{"compound": "1T-silicon ditelluride", "system": "(0001) in-plane biaxial strain of +1.2%", "method": "r2SCAN+rVV10", "softest optical mode frequency at q = 0 (negative if unstable) [1/cm]": 79.45}
{"compound": "Ba2TaO4", "space_group": "#139", "system": "at a pressure of 2 GPa", "method": "DFT-PBEsol", "softest optical mode frequency at q = 0 (negative if unstable) [1/cm]": 94.76}